Computed values

[HSE06] SrCa(SO4)2 (space group P-3m1): calculated band gap Eg = 7.15 eV
[HSE06] Th2Np2N7 (space group Fd-3m): calculated band gap Eg = 1.49 eV
[r2SCAN] BaIr4In2Sn4 (space group I-42m): calculated band gap Eg = 0.24 eV
[GW (G₀W₀@HSE06)] Tl2WCl6 (space group I4/mmm): calculated band gap Eg = 1.99 eV